Calculated properties

Within DFT-r2SCAN, MgSnBr6 (P312, no. 149) is found to have an E_form of -1.14 eV/atom.

SrZrFe4Ge4 (C2/m, no. 12) was studied in SCAN (remark: doubtful: it includes the strain energy of another functional's geometry), where its E_form equals -0.33 eV/atom.

Within rev-vdW-DF2, RbKPb2Sb2 (P3m1) (remark: doubtful: it includes the strain energy of another functional's geometry) is found to have an E_form of -0.32 eV/atom.

Within BLYP, RuNi3Cu2 (P3m1, no. 156) (remark: doubtful: it includes the strain energy of another functional's geometry) is found to have an E_form of 0.16 eV/atom.

CaZrWO6 (P312, no. 149) was studied in DFT-r2SCAN, where its E_form equals -3.08 eV/atom.

Within vdW-DF3-opt2, NbSi3C4 (R3m, no. 160) (remark: doubtful: it includes the strain energy of another functional's geometry) is found to have an E_form of -0.07 eV/atom.

Au5InF8 (R-3m, no. 166) was studied in DFT (LDA), where its E_form equals -1.01 eV/atom.

Within PET-MAD-S 1.6 (machine-learned potential), Ta2Si2CGe3 (Cmm2) is found to have an E_form of 0.31 eV/atom.

Ni5Co2Sn (I4/mmm, no. 139) was studied in WC (remark: doubtful: it includes the strain energy of another functional's geometry), where its E_form equals -0.04 eV/atom.

Within DFT-r2SCAN, Sr2FeNbO6 (I4/m) (remark: not the ground state) is found to have an E_form of -2.91 eV/atom.

Within OFR2, AgAl3 (P6_3/mmc, no. 194) is found to have an E_form of 0.20 eV/atom.

Within PET-OMAD-S (machine-learned potential), La5Ge4 (C2/m) is found to have an E_form of -0.82 eV/atom.

Within PET-OMAD-S (machine-learned potential), Ta12AlSi5C6 (P-62m, no. 189) is found to have an E_form of -0.59 eV/atom.

CaYZn2Ga2 (P-3m1) was studied in DFT-r2SCAN, where its E_form equals -0.58 eV/atom.

Within LAK, ZrGe (F-43m) (remark: doubtful: it includes the strain energy of another functional's geometry) is found to have an E_form of 0.20 eV/atom.

Within DFT-PBEsol, Ag4Zn2TiGeSe8 (C2) is found to have an E_form of -0.40 eV/atom.

Mg3Au4Ga (P4/mmm, no. 123) was studied in DFT (LDA) (remark: doubtful: it includes the strain energy of another functional's geometry), where its E_form equals -0.51 eV/atom.

MnFe11Co4Pd2Ni2 (I4mm, no. 107) was studied in BEEF-vdW (remark: doubtful: it includes the strain energy of another functional's geometry), where its E_form equals 0.02 eV/atom.

ZnInGaO4 (Imma) was studied in DFT-r2SCAN, where its E_form equals -1.88 eV/atom.

Within DFT-r2SCAN, Sc2AuSi3 (P-6m2, no. 187) (remark: doubtful: it relaxed to a cell whose proportions differ from the given one's by over 8%) is found to have an E_form of -0.61 eV/atom.

Within PET-OMat-S+D3(BJ) (machine-learned potential), Ca4As2HBr (R-3m, no. 166) is found to have an E_form of -1.26 eV/atom.

Within DFT-r2SCAN, TaNbCo (P4/nbm) is found to have an E_form of -0.15 eV/atom.

Within rev-vdW-DF2, PtNiF2 (R-3m, no. 166) is found to have an E_form of -0.82 eV/atom.

Within DFT (LDA), RhCo2Cu2Al5 (C2/m) (remark: doubtful: it includes the strain energy of another functional's geometry) is found to have an E_form of -0.46 eV/atom.

Within DFT (LDA), Ti2Pt6B (Fm-3m) (remark: doubtful: it includes the strain energy of another functional's geometry) is found to have an E_form of -0.57 eV/atom.

Within r2SCAN+D3(BJ), Ni2TeSe3 (C2/m, no. 12) is found to have an E_form of -0.32 eV/atom.

Within BEEF-vdW, CoNiAl (I4mm) is found to have an E_form of -0.30 eV/atom.

TaVCo4Mo2 (P-4m2, no. 115) was studied in DFT-r2SCAN, where its E_form equals 0.24 eV/atom.

Within DFT-HSE06, strontium hexafluorogermanate (SrGeF6) (R-3, no. 148) is found to have an E_form of -3.22 eV/atom.

Mg2ScO4 (I4/mmm, no. 139) was studied in MACE-MPA-0 (machine-learned potential), where its E_form equals -2.36 eV/atom.

MgNiPt3S5O3 (Cm, no. 8) was studied in DFT-PBEsol, where its E_form equals -0.58 eV/atom.

Zr2Ir2GaAl (P-6m2, no. 187) was studied in RPA@r2SCAN, where its E_form equals -0.80 eV/atom.